Task: estimate the DFT (r2SCAN) result for tetragonal Ge<sub>3</sub>Ti<sub>4</sub>V in I4/mcm, No. 140 (+2.4% uniaxial strain along [110]).
Answer: N(E) within ~0.4 eV of E<sub>F</sub> 0.797 states/eV per atom, strain energy per atom 7.398 meV/atom and uniaxial stress (tension positive) 6.480 GPa

Task: estimate the DFT (r2SCAN) result for TiW3S7Te in P3m1 (remark: doubtful: it includes the strain energy of another functional's geometry).
Answer: E<sub>form</sub> -0.86 eV per atom

Q: What does vdW-DF-C09 give for monoclinic Se<sub>3</sub>V<sub>2</sub> in C2/m, No. 12 (+1.6% uniaxial strain along [010]) (remark: doubtful: the average over energy may be far from the value at the Fermi level itself, and can even change the other way)?
A: The N(E) within ~0.2 eV of E<sub>F</sub> is 0.446 states/eV per atom.

Q: What does WC give for Pt3In in I4/mmm?
A: The calculated E<sub>gap</sub> is 0.00 eV.
In the lab, Pt3In (Cu3Au type, Pm-3m) shows a band gap of 0 eV (a metal, no gap).

Q: What does TASK give for tetragonal GeSe<sub>2</sub> in P4<sub>1</sub>2<sub>1</sub>2, No. 92?
A: The strong-absorption onset (α = 10 μm⁻¹) is 2.621 eV, the optical reflectance for 589 nm light is 23.06 %, the refractive index at a wavelength of 589 nm is 2.848, the 589 nm extinction coefficient is 0.000, the refractive index at a wavelength of 193 nm is 1.862 and the 193 nm extinction coefficient is 1.530.
Experiment gives GeSe2 (phase not stated) a refractive index of 2.83 (at 589 nm, middle principal value).

Q: What does SevenNet-l3i5 (machine-learned potential) give for tetragonal CrO<sub>2</sub>Sr in P4/mmm, No. 123 (-1% biaxial strain in the (100) plane)?
A: The average volume per atom is 14.2 Å3/atom.

Q: What does PET-OMAD-S (machine-learned potential) give for rhombohedral KPb<sub>3</sub> in R-3m, No. 166?
A: The bulk modulus B is 18 GPa.

Q: What does r²SCAN+rVV10 give for monoclinic ReTa<sub>4</sub>Te<sub>10</sub> in Cm, No. 8?
A: The d<sub>min</sub>(Re–first shell) is 2.693 Å and the longest Re bond length in the first coordination shell is 2.725 Å.